A neutral Bi vacancy in MgZr6Bi2 in P31m (27-atom cell) was studied in r²SCAN+SOC, where its density of states within about 0.4 eV of the Fermi level equals 0.907 states/eV per atom.
The Al_Si defect (4-fold site) in La2Pd4AgSi3 in P-4m2, No. 115 (sublattice concentration 1/12) was studied in BEEF-vdW, where its density of states within about 0.4 eV of the Fermi level equals 0.613 states/eV per atom.
A neutral Zr vacancy (site 2 of 2) in HfZr6In in P-6m2 (24-atom cell) was studied in SOGGA, where its density of states within about 0.4 eV of the Fermi level equals 1.142 states/eV per atom.
Zr2Pt3Si4 in Cmce, No. 64 was studied in PBEsol, where its density of states within about 0.4 eV of the Fermi level equals 0.347 states/eV per atom, its shear modulus (Hill average) equals 82.00 GPa, its Young's modulus (Hill average) equals 216.2 GPa, its Poisson's ratio (Hill average) equals 0.319, its longitudinal speed of sound in a polycrystal equals 5.406 km/s and its transverse speed of sound in a polycrystal equals 2.789 km/s.
Within r²SCAN, the Ir_V^{0} defect (site 2 of 2) in V2Ru3Ir3 in P-6m2, No. 187 (24-atom simulation cell) is found to have a density of states within about 0.4 eV of the Fermi level of 0.759 states/eV per atom.
β-ZrSi in Cmcm was studied in r²SCAN, where its density of states within about 0.4 eV of the Fermi level equals 0.318 states/eV per atom.
The Pb_In defect in Cu3Au-type Pt3In (Pb doping level: 25%) was studied in PBEsol, where its density of states within about 0.4 eV of the Fermi level equals 0.616 states/eV per atom.
A neutral Mg-on-Ba antisite (13-fold site) in Ba4MgIn in P4/mmm (24-atom cell) was studied in vdW-DF2, where its density of states within about 0.4 eV of the Fermi level equals 1.113 states/eV per atom.
Within PBEsol, the Mg_Co defect in Heusler FeCo2Ge (Mg doping level: 6.25%) is found to have a density of states within about 0.4 eV of the Fermi level of 1.028 states/eV per atom, a spin polarisation near the Fermi level of -63.87 %, a net spin moment of the cell of 41.72 μB and a largest spin moment on one atom of 2.815 μB.
A 2D sheet of Nb3Br8 was studied in r²SCAN+SOC (remark: doubtful: the average over energy may be far from the value at the Fermi level itself, and can even change the other way), where its density of states within about 0.4 eV of the Fermi level equals 0.257 states/eV per atom.
The Pb_Ge defect (site 3 of 3) in ordered RhGe0.75Si0.25 in Pm, No. 6 (sublattice concentration 1/12) was studied in HISS, where its density of states within about 0.4 eV of the Fermi level equals 0.312 states/eV per atom.
Within HSE06, SnSi7GeC in Cm, No. 8 is found to have a density of states within about 0.4 eV of the Fermi level of 0.062 states/eV per atom and an energy of mixing from SnSi8C and SnGe8C in the Cm structure of -6.964 meV/atom.
The Pt_Au defect (site 2 of 2) in Au in C2/m, No. 12 (sublattice concentration 1/27) was studied in LDA (remark: doubtful), where its density of states within about 0.4 eV of the Fermi level equals 0.256 states/eV per atom.
Within HSE12, WMn2 in P63/mmc, No. 194 is found to have a density of states within about 0.4 eV of the Fermi level of 0.539 states/eV per atom.
A neutral Au-on-Se antisite in AuTeSe in P2/c (24-atom cell) was studied in r²SCAN, where its density of states within about 0.4 eV of the Fermi level equals 0.292 states/eV per atom.
MoPb3O8 in Immm, No. 71 was studied in HSE06, where its density of states within about 0.4 eV of the Fermi level equals 0.158 states/eV per atom.
The Rh_In^{0} defect in IrRhIn2 in P4/mmm, No. 123 (32-atom simulation cell) was studied in PBEsol, where its density of states within about 0.4 eV of the Fermi level equals 0.535 states/eV per atom.
Within LDA, L21 MnCo2Si is found to have a density of states within about 0.4 eV of the Fermi level of 0.516 states/eV per atom, a spin polarisation near the Fermi level of 20.11 % and a largest spin moment on one atom of 2.797 μB. Measurements on it find an ordered moment of 3.6 μB (L21, for Mn).
The Na_Ca defect (next to 12 Al and 4 Ca) in Ca3YAl8 in P3m1, No. 156 (sublattice concentration 1/9) was studied in HSE06, where its density of states within about 0.4 eV of the Fermi level equals 0.419 states/eV per atom.
Within HSE03, WTi7Si5Ge3 in Pm is found to have a density of states within about 0.4 eV of the Fermi level of 0.454 states/eV per atom.
Within PBEsol, N substituting for O in Ca6Mg2O in Fm-3m (1 in 4) is found to have a density of states within about 0.4 eV of the Fermi level of 0.840 states/eV per atom.
Within TM, the Cd_Ag defect in LaAu4AgGa2 in R-3m, No. 166 (sublattice concentration 1/4) is found to have a density of states within about 0.4 eV of the Fermi level of 0.378 states/eV per atom.
Sb5Se8 in F-43m, No. 216 was studied in optB86b-vdW, where its density of states within about 0.4 eV of the Fermi level equals 0.225 states/eV per atom.
Within LDA, Mg4FePt5Pd4 in Cc, No. 9 (large pair separation) is found to have a density of states within about 0.4 eV of the Fermi level of 0.622 states/eV per atom, a spin polarisation near the Fermi level of -25.28 %, a net spin moment of the cell of 7.011 μB and a largest spin moment on one atom of 2.947 μB.
Within PBEsol, the B_N defect in La3ZnN in R-3c, No. 167 (sublattice concentration 1/6) is found to have a density of states within about 0.4 eV of the Fermi level of 0.821 states/eV per atom.
The Co_Sn defect in Ta3Sn in Pm-3n, No. 223 (Co doping level: 6.25%) was studied in r²SCAN, where its density of states within about 0.4 eV of the Fermi level equals 0.919 states/eV per atom.
FeRhPdZn in F-43m, No. 216 was studied in PBEsol, where its density of states within about 0.4 eV of the Fermi level equals 0.744 states/eV per atom, its spin polarisation near the Fermi level equals -71.50 % and its largest spin moment on one atom equals 3.209 μB.
Within SG4, W4Ni9 in R-3m, No. 166 is found to have a density of states within about 0.4 eV of the Fermi level of 1.171 states/eV per atom.
Within r²SCAN, Sc substituting for Ir in D019 WIr3 in P63/mmc (1 in 18) is found to have a density of states within about 0.4 eV of the Fermi level of 0.581 states/eV per atom.
Within HSE06, a neutral Mn vacancy in MnPdP in P4/nmm (24-atom cell) is found to have a density of states within about 0.4 eV of the Fermi level of 0.323 states/eV per atom, a spin polarisation near the Fermi level of 13.95 %, a net spin moment of the cell of 17.06 μB and a largest spin moment on one atom of 3.107 μB.
Within PBEsol, a neutral Al-on-Si antisite in Co2Al3Si in Fd-3m (24-atom cell) is found to have a density of states within about 0.4 eV of the Fermi level of 0.291 states/eV per atom.
The Pt_Ir defect (4-fold site) in La2Ir3AgSb4 in P-4m2, No. 115 (sublattice concentration 1/12) was studied in r²SCAN, where its density of states within about 0.4 eV of the Fermi level equals 0.411 states/eV per atom.